According to r2SCAN+D3(BJ), CuZnSe$_2$ (11$\bar{2}$0) (R3m) (4.0 Å thick film) has a density of states within about 0.2 eV of the Fermi level of 0.857 states/eV per atom.

According to DFT-LDA, the (100) surface of AuSn2 (Pbca) (7.1 Å film) has a density of states within about 0.2 eV of the Fermi level of 0.460 states/eV per atom.